Simulation summary

Within r²SCAN, Cu5SbAsO10 [P1] is found to have a formation energy per atom of -0.95 eV per atom.
La₃NbO₇ [Cmcm] was studied in PBE (remark: doubtful: it includes the strain energy of another functional's geometry), where its formation energy per atom equals -3.28 eV per atom.